Calculated properties

Within r2SCAN, SnF3 [R-3] is found to have a calculated least direct gap of 3.90 eV.